bare TiN(100) versus amorphous Al2O3 with 7.2 OH per nm², initial uptake of bis(cyclopentadienyl)dihydridomolybdenum after the inhibitor bis(dimethylamino)dimethylsilane (100 Pa; a full layer wherever it stays), P_prec = 10 Pa
functional: transition-state theory on optB88-vdW//r²SCAN+rVV10 (no better than guessing on published processes)
remark: r2SCAN+rVV10 missed its lab check on sticking probabilities; first steps on ideal surfaces, not a film's selectivity; one patch of a glass that a learned potential made; the slab has a lower form; this approach missed its lab check on selectivity; uptake on TiN(100) may be too low
decimal log of the ratio of uptake rates on TiN(100) and on Al2O3 at 150 °C: 1.6